gaseous Rh(O2CH)⁻, quartet, anion of: (formato)rhodium; PBE0-D3(BJ)//ωB97X-D3(BJ) (remark: the doublet is spin-contaminated, so the true gap may differ much; a ground state's spin is unsure); electronic energy of the doublet relative to the quartet: 0.10 eV
wurtzite gallium(III) nitride, (V_{Ga}–Fᵢ) defect complex, charge -2, atom: N with 1 F at 1.47 Å and 3 Ga at 1.95 to 1.96 Å, 1.5 Å from the defect; PBEsol ΔSCF on r2SCAN geometries (remark: such values missed their lab check); core-level N 1s binding-energy shift (relative to the perfect crystal): 1.15 eV